1. InGaZnO₄ (amorphous), In atom (bonded to 6 O; 3.75 Å from the defect) at an O vacancy (charge 0; the missing O was bonded to 3 In and 1 Ga; nearest metals Ga at 1.8 Å, In at 2.0 Å, In at 2.3 Å, In at 2.6 Å and Ga at 3.6 Å): r2SCAN (remark: such values missed their lab check, which had only other elements; a learned potential made the glass; it may ionize in a larger cell) ¹¹⁵In C_Q 151 MHz, quadrupole asymmetry parameter η 0.36
2. La-doped m-Hf₀.₅Zr₀.₅O₂ (P21/c), 6.25 cat% La, with 1.56% compensating O vacancies, lattice-matched to the polar phase's (111) plane under +1% biaxial strain, own minimum-energy orientation, cation disorder from a single Hf₁₅Zr₁₅La₂O₆₃ SQS: HSE06 on r2SCAN+rVV10 geometries (remark: not checked against measurements) calculated band-gap energy (counting any defect levels) 5.04 eV
3. gas-phase dissociative ionization e⁻ + Ru(allyl)2(CO) → Ru(allyl)2 + CO⁺ + 2 e⁻: PBE0-D3(BJ)//ωB97X-D3(BJ) (remark: not checked against measurements; a ground state's spin is unsure) Eth (thermochemical, 0 K) 16.03 eV
4. isolated neutral Li–Xe atom pair, lowest-lying state found, measured from the free-atom dissociation limit: scalar-relativistic CCSD(T) (remark: not checked against measurements; less sure, as one determinant describes the pair poorly) interaction potential at an internuclear distance of 0.1 Å 10757.6 eV
5. wet-etch step in which liquid water breaks the Si-C bond of Si(OH)₃-CH₂SiH₃ (cluster model for SiC or SiCO), 3 further explicit waters, in pure water, an alternative to the lowest path found, dissociative path: LC-ωPBE-D3(BJ)/SMD//B3LYP-D4 (remark: this method missed its lab check) Gibbs free energy barrier at 25 °C (largest rise from the reactants or any preceding minimum) 199.9 kJ/mol
6. SiO₂/Si₀.₅Ge₀.₅(001) strained to Si, Si dangling bond (backed by two Si and one Ge, a model of the Pb1 centre) near the interface, 1.0 Å into the Si0.5Ge0.5 from interface 1, total charge +1, reaction: Si-H + H on an anion → bare Si + H2: r2SCAN (remark: one path at one site in one model; the reactants have a lower arrangement; a lower spin state wasn't relaxed; the same calculation in HSE06 missed its lab check) ETS − EIS 0.22 eV
7. H-transfer step from adsorbed CH₃NH₂ to the Mo(110) surface, CH₃NH₂* → CH₂NH₂* + H*: optB88-vdW//rev-vdW-DF2 (remark: the same calculation in rev-vdW-DF2 missed its lab check) activation energy from the adsorbed reactant 0.78 eV, transition-state energy relative to the gas-phase reactant -0.52 eV
8. bare RuAl(110), C atom (in C4H4S; bonded to H, C and S, and to Al and Ru of the surface) of reacted thiophene (rearranged), coverage 1.00 per nm²: r2SCAN on r2SCAN+rVV10 geometries (remark: other products may be lower) ground-state q_Bader(C) -0.56 e, final-state Bader charge of C, including the core-hole charge -1.22 e, extra electrons in the adsorbate's Bader volumes with the core hole relative to the ground state (overestimate of charge transfer) 0.87